With DFT-r2SCAN, we obtain for S in place of Al at the RuAl(110) / 3C-SiC(111) (Si-terminated) coincidence interface (solute coverage 1 atom per 1.64 nm², 13:20 coincidence cell, 16.1° rotation, SiC strained 0.8% and -1.3%) (remark: not checked against measurements; an idealized interface, with no sites tried inside the SiC; the host has moments that may be an artifact) an energy to move a solute from a substitutional site in bulk RuAl to the RuAl fracture surface (negative if bound) of -1.44 eV. With optB88-vdW on rev-vdW-DF2 geometries, we obtain for an ordered monolayer of the phosphonic acid C2H7O3P (R-PO(OH)2 → RPO3H* + ½ H2, R = ethyl) on bare Cu(111) surface (coverage 3.64 molecules nm⁻², 1 per surface cell) (remark: this kind of calculation missed its lab check; such changes were mostly too negative; noisy by about 0.05 eV) an overlayer-induced change in work function ΔW of -0.97 eV. With r2SCAN with HSE06 band edges, we obtain for a Ni interstitial defect (Niᵢ) in B₄C (Cm, monoclinic) (remark: a lower state may be missing; less sure for a partly filled d or f shell; a charge may not be stable; the host's gap may be too narrow) an E(2+/+) - E_VBM of 0.18 eV, an E_CBM - E(2+/+) of 3.62 eV, an E(0/2−) - E_VBM of 3.73 eV and an E_CBM - E(0/2−) of 0.06 eV. Calculations on N_O in low-density a-InGaZnO₄ (5.24 g/cm³) (O site with Ga–O = 1.87 Å and In–O = 2.11, 2.15 Å before defect formation) with DD-PBE0 (remark: a learned potential made the glass; not checked against measurements, and a related check on crystals missed; one site in one model) yield an energy of the oxygen vacancy filling reaction with half a molecule of N₂ (defect charge 0 unfilled and -1 filled, Fermi level at the conduction band minimum, negative if favoured) of -0.64 eV and an energy of the oxygen vacancy filling reaction with half a molecule of N₂ (defect charge +2 unfilled and -1 filled, Fermi level at the conduction band minimum, negative if favoured) of -2.32 eV.